Computed values

- Ge,Ce co-doped antipolar orthorhombic Pbca Hf₀.₅Zr₀.₅O₂ with 6.25% Ge and 6.25% Ce on the cation sites, fully relaxed, single Hf₁₄Zr₁₄Ge₂Ce₂O₆₄ SQS: r2SCAN+rVV10 mean Bader charge of Ge 2.49 e, mean Bader charge of Hf 2.73 e, mean Bader charge of Zr 2.69 e, mean Bader charge of Ce 2.41 e, mean Bader charge of O -1.34 e